Simulation summary

When the reaction Sc(N(CH3)2)3* → Sc(CH3NCH2)(N(CH3)2)2* + H* on Al/Sc-terminated Al3Sc(111) precovered with 15.3 Al per nm² (2.03 nm² cell) is calculated with rev-vdW-DF2 (remark: this method missed its lab check on clean surfaces' barriers; the surface itself rearranges; an adsorbed state may be short-lived; the barrier may be far too high, as the path may not begin at the reactant's lowest pose; only an estimate, as no saddle converged), the reaction barrier measured from the adsorbed reactant is 1.29 eV.